{"formula": "near-interfacial oxygen vacancy in the Si4O5N2/Si(001) system", "case": "1.3 Å into the Si from interface 2, total charge 0, reaction: Si-Si + H2 → Si-H + H-Si", "xc": "hybrid DFT (HSE06)", "remark": "one path at one site in one model; not checked against measurements", "energy of the initial state relative to the neutral site alone and H2 in the gas [eV]": 0.55, "energy of the transition state relative to the neutral site alone and H2 in the gas [eV]": 1.60, "energy of the final state relative to the neutral site alone and H2 in the gas [eV]": 0.12}
{"formula": "near-interfacial oxygen vacancy in the SiO2/Ge(001) system", "case": "0.5 Å into the amorphous SiO2 from interface 1, total charge 0, reaction: Si-Ge + H2 → Si-H + H-Ge", "xc": "r2SCAN+rVV10", "remark": "one path at one site in one model; an end point may not be fully relaxed; may include a change elsewhere in the stack; the path dips below its start; the reactants have a lower arrangement; not checked against measurements", "energy of the initial state relative to the neutral site alone and H2 in the gas [eV]": 0.85}
{"formula": "vacant O site near the interface of SiO2 on the (110) surface of Si0.75Ge0.25 strained to Si", "case": "0.1 Å into the Si0.75Ge0.25 from interface 1, total charge 0, reaction: Si-Si + H2 → Si-H + H-Si", "xc": "RPBE", "remark": "one path at one site in one model; not checked against measurements", "energy of the initial state relative to the neutral site alone and H2 in the gas [eV]": 0.35, "energy of the transition state relative to the neutral site alone and H2 in the gas [eV]": 2.57, "energy of the final state relative to the neutral site alone and H2 in the gas [eV]": 0.24}
{"formula": "a regular Zr-O bond near the interface of orthorhombic Hf0.5Zr0.5O2(100) on amorphous SiO2", "case": "0.6 Å into the orthorhombic Hf0.5Zr0.5O2 from interface 1, total charge 0, reaction: Zr-O + H2 → Zr-H + H-O", "xc": "hybrid DFT (HSE06)", "remark": "one path at one site in one model; not checked against measurements", "energy of the initial state relative to the neutral site alone and H2 in the gas [eV]": 0.19, "energy of the transition state relative to the neutral site alone and H2 in the gas [eV]": 1.73, "energy of the final state relative to the neutral site alone and H2 in the gas [eV]": 0.87}